{"formula": "gaseous SiMe(NC4H8)", "case": "name: methyl(pyrrolidino)silicon", "xc": "ωB97X-D3(BJ)", "Si partial atomic charge (Hirshfeld) [e]": 0.15, "Hirshfeld fragment charge of the CH3 ligand [e]": -0.12, "Hirshfeld charge on the pyrrolidino ligand [e]": -0.03}